First-principles data

r2SCAN predicts that Re migration by the vacancy mechanism in Mo3Si (space group Pm-3n) (on Mo's site, paired with a vacancy of Mo) has a rhenium Bader net charge in the minimum-energy state of -0.54 e, a magnetic moment of Re in the lowest-energy state of 0 μ_B, a ground-state relaxation volume of -6.9 Å³, a closest Re-Mo contact in the lowest-energy structure of 2.45 Å and a closest Re-Si contact in the lowest-energy structure of 2.68 Å. r2SCAN predicts that rhenium diffusion by exchange with a vacancy in Ti2CN (space group I4_1/amd) (ordered alloy, substitutional on the Ti site, paired with a Ti vacancy) has a rhenium Bader net charge in the minimum-energy state of 1.43 e, a magnetic moment of Re in the lowest-energy state of 0 μ_B, a ground-state relaxation volume of -2.1 Å³, a closest Re-C contact in the lowest-energy structure of 1.95 Å and a closest Re-N contact in the lowest-energy structure of 2.15 Å.